Computed values

Formula  Method  Result
Σ5(210) GB in Co with interstitial B at site 1  r2SCAN  per-defect segregation energy -2.25 eV; grain boundary excess energy -1.15 J/m²
Al hopping along Si⁰-Si³⁺-O at a Si(110)/SiO2 interface, model A (entry 63: Si-Si 2.42 Å, Si-O-Si 150°)  PET-MAD (a learned potential)  E_f (relative to the atom in c-Si) 1.76 eV; E_mig 2.01 eV